First-principles data

According to r2SCAN, La5YC3Se3 (space group Cm) has an average distance between Y and its 3 nearest neighbours of 2.631 Å and an average distance between La and its 3 nearest neighbours of 2.744 Å.